DFT results

Within HSE06 on r²SCAN geometries, an H atom (neighbours Zn at 1.69 Å (which has 4 O), In at 1.94 Å (5 O); nearest O at 2.39 and 2.48 Å) at an O vacancy with one H 3.0 Å away (charge 0; as H on metal; the missing O was bonded to 1 In, 1 Ga and 1 Zn; the metals nearest to the vacant site are Zn at 1.7 Å, In at 2.1 Å, Ga at 2.5 Å, Zn at 3.2 Å and Zn at 3.5 Å) in a-InGaZnO4 (cooling rate 270 K/ps) (remark: a learned potential made the glass; this form is never the stable one in HSE06) is found to have a s-orbital spin population in the atom's PAW sphere of 0.002 electrons.